Si(100)-(2×1) with two H per dimer, one on each dimer atom, reaction Si-H* + HfCp2Cl2 → Si-Cl* + HfH(C5H5)2Cl (HfCp2Cl2 = dichlorobis(cyclopentadienyl)hafnium), 1.18 nm² cell by r²SCAN+rVV10 -> dTS(Si–Cl) of the bond formed in the reaction 2.23 Å, dTS(Hf–H) of the bond formed in the reaction 1.95 Å, Si–H separation at the saddle point for the bond that breaks 1.83 Å, Hf–Cl separation at the saddle point for the bond that breaks 3.35 Å, lower bound on the imaginary frequency of the transition state 30 cm⁻¹, zero-point vibrational energy (ZPVE) correction to the transition-state energy vs separated reactants -0.02 eV
(101)-oriented α-cristobalite SiO2 with 4.9 single surface silanol groups per square nanometer, etch step (*O)3SiCl + HCl(g) → (*O)2SiCl2 + *OH (HCl breaking the Si-O back bond), 1.63 nm² cell by r²SCAN+rVV10 -> Si-Cl distance at the transition state (a bond that the reaction forms) 2.24 Å, O-H distance at the transition state (a bond that the reaction forms) 0.98 Å, chlorine–hydrogen separation in the transition state for the bond that breaks 2.10 Å, silicon–oxygen separation in the transition state for the bond that breaks 1.90 Å
amorphous Si3N4 surface terminated with 4.3 NH2 and 4.3 NH per nm², etch step (*N)3Si(NH2) + HCl(g) → (*N)3SiCl + NH3(g) (HCl replacing NH2), at the Si that starts bonded to N at 1.72, N at 1.75, N at 1.77 and N at 1.77 Å, whose 1.72 Å bond breaks, 1.16 nm² cell by r²SCAN+rVV10 (remark: one patch of a glass that a learned potential made; one site of one small amorphous model; the saddle covers only a later part of the step; the surface is metastable, as it has a lower form) -> Si-Cl distance at the transition state (a bond that the reaction forms) 2.31 Å, N-H distance at the transition state (a bond that the reaction forms) 1.01 Å, chlorine–hydrogen separation in the transition state for the bond that breaks 2.61 Å, silicon–nitrogen separation in the transition state for the bond that breaks 2.60 Å